DFT results

[GGA-PBE] Hf2Au (space group #139), (001) surface plane, 17.6 Å film: γ_surf = 2.74 J m⁻²
[LDA+U] ScCu2InO4 (space group P-3m1), N substituting for O (site 1 of 2), 1 in 16: net μ_spin per cell = 1 Bohr magnetons, maximum spin magnetic moment on a single atom = 0.264 Bohr magnetons
[GGA-PBE] LaRu2Si2 (space group #139), Ag substituting for Ru, 1 in 10: electronic DOS in a window of about ±0.4 eV centered on the Fermi energy = 0.494 states/eV per atom
[MACE-MPA-0 (machine-learned potential)] TiNbO4 (space group P-421m): lowest optical phonon frequency at Γ (imaginary shown as negative) = 89.54 cm^-1